{"formula": "iron nickel silicide Fe3NiSi2", "sg": "Amm2", "xc": "r²SCAN", "theoretical band gap [eV]": 0.00}
{"formula": "GaP (gallium monophosphide)", "case": "thin film exposing the (110) face, around 8 Å in thickness", "xc": "GGA-PBEsol", "ionization energy [eV]": 5.36}